HSE06 run on cristobalite-like BPO4 finished: computed least direct gap = 9.63 eV, density = 2.73 g/cm³, energy above competing phases = -199 meV/atom [measured: density = 2.76 g/cm³ (high-cristobalite type, flotation)]